First-principles data

HSE06 gives TiLaO2N (Imma) a calculated smallest valence-to-conduction band separation at the same k-point of 2.06 eV.
HSE06 gives Si2O7B2 (Cm) a calculated smallest valence-to-conduction band separation at the same k-point of 7.68 eV.
r2SCAN+U gives FeCuLi2O4 (P21/m) a calculated smallest valence-to-conduction band separation at the same k-point of 0.90 eV.
HSE06 predicts that NpRa2KO6 (I4/m) has a calculated smallest valence-to-conduction band separation at the same k-point of 3.23 eV.
r2SCANh gives ScY3O6 (R-3) a calculated smallest valence-to-conduction band separation at the same k-point of 6.04 eV and a mass density of 4.82 g/cm³.
HSE06 predicts that Li8Sb2O9 (P-1) has a calculated smallest valence-to-conduction band separation at the same k-point of 4.99 eV.
r2SCAN gives NaCN (R3m) a calculated smallest valence-to-conduction band separation at the same k-point of 5.98 eV.
r2SCAN+D4 gives S2O3F4 (P1) a calculated smallest valence-to-conduction band separation at the same k-point of 4.34 eV.
HSE06 gives Pt2Lu3K3S10 (Cm) a calculated smallest valence-to-conduction band separation at the same k-point of 2.24 eV.
r2SCAN gives MgKBr3 (R3m) a calculated smallest valence-to-conduction band separation at the same k-point of 4.23 eV.
HSE06 gives BiTl3S3 (R3m) a calculated smallest valence-to-conduction band separation at the same k-point of 1.71 eV.
HSE06 predicts that ZrLi2F6 (P-31m) has a calculated smallest valence-to-conduction band separation at the same k-point of 9.13 eV.